First-principles data

formula, symmetry, functional, result
InMnTiC, P6_3mc, r2SCAN+rVV10, volume 14.2 Å³ per atom
Cu3MoS4, P-43m, r²SCAN, elastic constant C44 18.84 GPa; largest spin moment on one atom 0.599 μB; Poisson's ratio (Hill average) 0.305; longitudinal speed of sound in a polycrystal 3.961 km/s; transverse speed of sound in a polycrystal 2.099 km/s; elastic Debye temperature 256.2 K
CrLi2NaO4, I-42m, SCAN, largest spin moment on one atom 0.953 μB
Y6As5S, C2/m, r2SCAN-L, density of states within about 0.4 eV of the Fermi level 0.173 states/eV per atom
GaMn4Ge3, R3, MACE-MPA-0 (machine-learned potential), energy of formation -0.15 eV per atom
ZrAgScSe4, Imma, PBE0, calculated smallest direct gap 1.641 eV
SnVTi2, Cmcm, r²SCAN, volume 16.9 Å³ per atom
W2TaSiGe, Pmc2_1, r²SCAN, energy of formation 0.03 eV per atom